DFT results

Task: estimate the optB88-vdW result for 1T-platinum diselenide (remark: doubtful: it relaxed to a cell whose proportions differ from the given one's by over 8%; without LO-TO splitting).
Answer: top optical phonon 216 cm⁻¹